Compound	Space group	System	measured	Method	Remark	Specific surface energy [J/m2]
tetragonal Bi2Ag2Sr (100)	P4/nmm, tetragonal	7.1 Å slab	-	PBEsol	-	0.57
rhombohedral GaNi2La (10-10)	R-3m, rhombohedral	12.0 Å slab	-	HSEsol	doubtful: it includes the strain energy of another functional's geometry	1.66
monoclinic Sn3AuSb (001)	P2_1/c, monoclinic	11.9 Å slab	-	BEEF-vdW	doubtful: it includes the strain energy of another functional's geometry	0.27
tetragonal Pd2CeSi2 (100)	I4/mmm, tetragonal	4.1 Å slab	-	HISS	doubtful: it includes the strain energy of another functional's geometry	1.53
Ni4InSn6	I-42m	(100) surface, 10.1 Å film	-	r2SCAN	-	0.75
tetragonal Ir5Mo4V (110)	P4/mmm, tetragonal	5.8 Å slab	-	HSE06	doubtful: it includes the strain energy of another functional's geometry	3.63
rock-salt NaCl	Fm-3m	(001) surface, 8.4 Å film	surface energy 0.3 J/m² ((001) face, extrapolated to 0 K, cleavage or contact angle)	r2SCAN	-	0.20
MgZr3N4	I4/mmm	(100) surface, 6.8 Å film	-	HSE06	doubtful: it includes the strain energy of another functional's geometry	1.43
tetragonal Ga2PdMn (110)	P4/mmm, tetragonal	7.9 Å slab	-	HSE06	doubtful: it includes the strain energy of another functional's geometry	0.96
rhombohedral ZnNiIrBa (11-20)	R3m, rhombohedral	8.5 Å slab	-	r2SCAN	-	1.19
trigonal Zn2Ag2MgSr (11-20)	P-3m1, trigonal	9.0 Å slab	-	HSE06	doubtful: it includes the strain energy of another functional's geometry	0.80
HfZrNb2N4	P3m1	(11-20) surface, 4.6 Å film	-	r2SCAN+D3(BJ)-ATM	-	2.77
Ba2AuSe	Pmmn	(001) surface, 9.4 Å film	-	LDA	doubtful: it includes the strain energy of another functional's geometry	0.83
orthorhombic GaZn2Ir3 (010)	Cmmm, orthorhombic	19.1 Å slab	-	SevenNet-0 (machine-learned potential)	-	1.65
cubic AlNiMoTa (110)	F-43m, cubic	8.7 Å slab	-	HISS	doubtful: it includes the strain energy of another functional's geometry	2.58
ScNi2Ga	Fm-3m	(110) surface, 6.3 Å film	-	PBEsol	-	1.58
rhombohedral Zn4CdS2Te3 (11-20)	R3m, rhombohedral	8.3 Å slab	-	Stillinger-Weber (force field)	-	0.76
tetragonal Sn2Ta (101)	I4/mcm, tetragonal	10.8 Å slab	-	MS-PBEl	doubtful: it includes the strain energy of another functional's geometry	1.17
KLi2Sb	Pmmn	(010) surface, 14.0 Å film	-	HISS+SOC	doubtful: it includes the strain energy of another functional's geometry	0.36
orthorhombic Pd2Co (001)	Immm, orthorhombic	8.1 Å slab	-	EAM (force field)	-	1.88
hexagonal AlCo3Sc2 (10-10)	P6_3/mmc, hexagonal	8.7 Å slab	-	HSE06	doubtful: it includes the strain energy of another functional's geometry	0.49
LaTi2Ga4	I4/mmm	(100) surface, 3.4 Å film	-	HISS	doubtful: it includes the strain energy of another functional's geometry	1.68
orthorhombic RuMoNb3 (010)	Cmcm, orthorhombic	16.1 Å slab	-	r2SCAN+SOC	doubtful: it includes the strain energy of another functional's geometry	3.05
tetragonal Pt3Co (110)	P4/mmm, tetragonal	7.7 Å slab	-	WC	doubtful: it includes the strain energy of another functional's geometry	2.36
trigonal Al3GaN2P2 (11-20)	P3m1, trigonal	3.5 Å slab	-	r2SCAN+rVV10	-	0.59
orthorhombic AlGa2Sr (001)	Pnma, orthorhombic	17.2 Å slab	-	r2SCAN	-	0.85
hexagonal TiAlSiN (11-20)	P6_3mc, hexagonal	7.1 Å slab	-	SOGGA	doubtful: it includes the strain energy of another functional's geometry	1.17
cubic OsSr2H6 (110)	Fm-3m, cubic	8.0 Å slab	-	PBEsol	-	0.78
Hf2IrSi2	Immm	(100) surface, 7.5 Å film	-	TM	doubtful: it includes the strain energy of another functional's geometry	2.93
tetragonal Ga5Co4Rh (110)	P4/mmm, tetragonal	4.1 Å slab	-	PET-OMat-S (machine-learned potential)	-	1.39
rhombohedral Ga3B2P3Sb2 (11-20)	R3m, rhombohedral	3.8 Å slab	-	HSE06	doubtful: it includes the strain energy of another functional's geometry	0.35
rhombohedral Cd2Mg2KAs3 (11-20)	R-3m, rhombohedral	8.8 Å slab	-	PBEsol	-	0.51